Simulation summary

hydrogen interstitial defect in amorphous In-Sn-Zn oxide of metal composition In:Sn:Zn = 3:1:2, sample #2, 145 atoms
functional: HSE06 (relaxed in HSE06)
remark: a learned potential made the glass; the activation energy is too high, to judge by measurements on In-Ga-Zn oxides
long-range Em from the lowest-energy site in the +1 charge state: 1.05 eV

V_O in amorphous In-Ga-Zn-O (In:Ga:Zn = 1:1:2 at. ratio), sample #4, 162 atoms
functional: r2SCAN
remark: a learned potential made the glass; not checked against measurements; corrected for the glass's own relaxation
long-range Em from the lowest-energy site in the +2 charge state: 1.26 eV

H_i defect in amorphous In-Ge oxide, cation ratio In:Ge = 5:1, sample #6, 155 atoms
functional: HISS
remark: a learned potential made the glass; the activation energy is too high, to judge by measurements on In-Ga-Zn oxides
long-range Em from the lowest-energy site in the +1 charge state: 1.28 eV

H_i defect in amorphous In-Ti oxide, cation ratio In:Ti = 5:1, sample #5, 155 atoms
functional: HSE06 (relaxed in HSE06)
remark: a learned potential made the glass; the activation energy is too high, to judge by measurements on In-Ga-Zn oxides
long-range Em from the lowest-energy site in the +1 charge state: 1.29 eV